[GGA-PBEsol] Hf₄FeP (P4/mcc), Cl-for-P substitution (ClP), sublattice concentration 1/4: N(E) within ~0.4 eV of EF = 0.939 states/eV per atom
[HSE12s] Sc₄FeCoSi₂Ge₂ (Cm): N(E) within ~0.4 eV of EF = 0.423 states/eV per atom, energy relative to the composition-weighted average of Sc₂FeSiGe and Sc₂CoSiGe in their C2/m forms = -3.929 meV/atom
[r²SCAN+D3(BJ)-ATM+SOC] ordered Ta₀.₅Nb₁.₅Ru (Amm2) (remark: doubtful: the average over energy may be far from the value at the Fermi level itself, and can even change the other way): N(E) within ~0.4 eV of EF = 0.806 states/eV per atom
[HSE06] Ir₃PtNi₄Si₈ (Pm), neutral Ni-site vacancy (VNi) (site 4 of 4), periodic cell with 32 atoms: N(E) within ~0.4 eV of EF = 0.175 states/eV per atom
[r²SCAN] Mg₄Co₃IrSn₄ (I4̄2m) (remark: doubtful: the cell isn't fully relaxed): N(E) within ~0.4 eV of EF = 0.546 states/eV per atom, DOS spin polarization near EF = -0.12 %, highest phonon frequency at q = 0 for the cell used in the calculation = 274.6 cm⁻¹, maximum site-projected spin moment = 0.934 Bohr magnetons, energy relative to the composition-weighted average of MgCoSn and MgIrSn in their P4/nmm forms = 2.991 meV/atom
[HSE06] Hf₃Zr₃C₂N₄ (P3m1), neutral C-site vacancy (VC) (next to 6 Zr), periodic cell with 36 atoms: N(E) within ~0.4 eV of EF = 0.230 states/eV per atom
[HSE06] Sr₂Cu (I4/mcm): N(E) within ~0.4 eV of EF = 0.676 states/eV per atom
[r²SCAN] Ru₄IrCo₉ (P3m1), Mn-for-Co substitution (MnCo) (site 2 of 9), x_Mn = 2.78%: N(E) within ~0.4 eV of EF = 0.971 states/eV per atom, DOS spin polarization near EF = -32.02 %, net magnetic moment of the simulation cell (spin only) = 63.09 Bohr magnetons, maximum site-projected spin moment = 3.359 Bohr magnetons
[BEEF-vdW] Hf₃Ge₂ (P4/mbm), Li-for-Hf substitution (LiHf) (4-fold site), sublattice concentration 1/18: N(E) within ~0.4 eV of EF = 0.591 states/eV per atom
[HSE06] Ba₂CuGa₃Ge₄ (P4̄m2): N(E) within ~0.4 eV of EF = 0.252 states/eV per atom
[r²SCAN+SOC] NbRu2Al (Fm-3m), Bi substituting for Nb, 1 in 8: N(E) within ~0.4 eV of EF = 0.068 states/eV per atom
[HISS] SrCa₃Rh (R3̄m), Cd-for-Ca substitution (CdCa), sublattice concentration 1/21: N(E) within ~0.4 eV of EF = 0.611 states/eV per atom
[GGA-PBEsol] IrPt₃Sb₈ (R3̄): N(E) within ~0.4 eV of EF = 0.386 states/eV per atom
[HSE12] Ag4CuIn (Cm), neutral In vacancy (13-fold site), 36-atom cell: N(E) within ~0.4 eV of EF = 0.225 states/eV per atom
[r²SCAN] orthorhombic platinum silicide: N(E) within ~0.4 eV of EF = 0.223 states/eV per atom
[r²SCAN] Hf₁₀NiPd (C2/m): N(E) within ~0.4 eV of EF = 1.073 states/eV per atom
[r²SCAN] ε-dititanium nitride: N(E) within ~0.4 eV of EF = 0.470 states/eV per atom
[r²SCAN-L] Ge₃SiC (Cm), Al-for-Si substitution (AlSi) (next to 1 C), x_Al = 25%: N(E) within ~0.4 eV of EF = 0.094 states/eV per atom
[WC] PtAgGa₂ (Pmc2₁) (remark: doubtful): N(E) within ~0.4 eV of EF = 0.262 states/eV per atom
[HSE06] TaMoAs₂ (P3̄m1): N(E) within ~0.4 eV of EF = 0.353 states/eV per atom
[LDA] CaCu₄P₂ (R3̄m), O-for-P substitution (OP), sublattice concentration 1/8: N(E) within ~0.4 eV of EF = 0.205 states/eV per atom
[r²SCAN-L] CaRhAl11 (P-1), neutral Al interstitial, 26-atom cell: N(E) within ~0.4 eV of EF = 0.389 states/eV per atom
[optPBE-vdW] SnBi₂As (C2/m): N(E) within ~0.4 eV of EF = 0.582 states/eV per atom
[GGA-PBEsol] YPo (Fm3̄m): N(E) within ~0.4 eV of EF = 0.687 states/eV per atom